Computed values

When the reaction [C4H3S]* + HfCp(NMe2)3 → NMe2* + [C4H3S]Hf(C5H5)(NMe2)2* (HfCp(NMe2)3 = (cyclopentadienyl)tris(dimethylamido)hafnium) at a full inhibitor layer of thiophene (bound by thiophene → C4H3S* + ½ H2; 4.7 per nm²), less one molecule per cell, on bare Cu(111) (1.48 nm² cell, gas at 10 Pa) is calculated with transition-state theory on rev-vdW-DF2//r2SCAN+rVV10 (remark: not checked against measurements; from a constrained structure, not a true saddle; the final products' energy is unknown; with estimated vibrations), the log10 of net reaction events per site per second at 150 °C, disregarding competing reactions is -26.0, the log10 of net reaction events per site per second at 250 °C, disregarding competing reactions is -21.6 and the log10 of net reaction events per site per second at 350 °C, disregarding competing reactions is -18.5.
When the reaction [C6H5N]H* + Hf(NMe2)4 → [C6H5N]Hf(NMe2)3* + HNMe2 (Hf(NMe2)4 = tetrakis(dimethylamido)hafnium) at a full inhibitor layer of aniline (bound by aniline → C6H6N* + H*; 1.7 per nm²) on pristine amorphous HfO2 (cell footprint 1.19 nm²) is calculated with optB88-vdW//r2SCAN+rVV10 (remark: not checked against measurements; one patch of a glass that a learned potential made), the ΔE‡ relative to the separated reactants is 0.16 eV, the ETS − EIS, with the adsorbed state as initial state (IS) is 2.01 eV, the E(adsorbed products) − E(separated reactants) is -0.73 eV and the ΔE, separated reactants → separated products is -0.43 eV.
When the reaction O-[C3H9Si]* + Cu(dmap)2 → O-Cu(dmap)* + [C3H9Si]dmap (Cu(dmap)2 = bis(1-dimethylamino-2-propoxo)copper) at a full inhibitor layer of (dimethylamino)trimethylsilane (bound by SiMe3(NMe2) + H* → SiC3H9* + C2H7N; 0.7 per nm²) on methylated amorphous SiO2 (a model of SiOCH), with 2.8 Si-CH3 and 1.4 OH per nm² (1.45 nm² cell) is calculated with rev-vdW-DF2//r2SCAN+rVV10 (remark: not checked against measurements; one patch of a glass that a learned potential made; the slab may have a lower form), the ΔE‡ relative to the separated reactants is 0.72 eV, the ETS − EIS, with the adsorbed state as initial state (IS) is 1.51 eV, the E(adsorbed products) − E(separated reactants) is 0.01 eV and the ΔE, separated reactants → separated products is 0.50 eV.
We ran transition-state theory on r2SCAN+rVV10 on the reaction [C8H17S]* + Hf(NMe2)4 → NMe2* + [C8H17S]Hf(NMe2)3 (Hf(NMe2)4 = tetrakis(dimethylamido)hafnium) at a full inhibitor layer of 1-octanethiol (bound by OctSH → C8H17S* + ½ H2; 6.1 per nm²) on bare W(110) surface (A = 1.48 nm², P = 10 Pa) (remark: not checked against measurements; an inhibitor lifts off the surface, over an unknown barrier; from a constrained structure, not a true saddle; with estimated vibrations) and found that its kB T² d ln k/dT for the reaction from the adsorbed state at 250 °C is 10.27 eV, its base-10 logarithm of the Arrhenius A factor for reaction from the adsorbed precursor state in s⁻¹ at 250 °C is 8.5, its log10 of the first-order rate constant for reaction of the adsorbed species, in s⁻¹, at 250 °C is -90.4 and its log10 of the reactive sticking coefficient at 250 °C is -105.8.
We ran r2SCAN+rVV10 on the reaction HfCl4 → HfCl3* + Cl* at a full inhibitor layer of aniline (bound by aniline → C6H6N* + ½ H2; 4.0 per nm²), less one molecule per cell, on O-precovered Ru(0001) (θ = 0.25 ML, hcp hollows, 2×2 structure) (cell footprint 1.76 nm²) (remark: not checked against measurements) and found that its E(adsorbed products) − E(separated reactants) is -2.72 eV.
We ran r2SCAN+rVV10 on the reaction Ru(tmm)(CO)3 → Ru(tmm)(CO)2* + CO* (Ru(tmm)(CO)3 = tricarbonyl(trimethylenemethane)ruthenium) at a full inhibitor layer of imidazole (bound by imidazole → C3H3N2* + ½ H2; 3.9 per nm²) on clean (100)-oriented TiN surface (cell footprint 1.78 nm²) (remark: not checked against measurements; other bonds change too; the inhibitors move aside, over an unknown barrier) and found that its E(adsorbed products) − E(separated reactants) is 1.00 eV.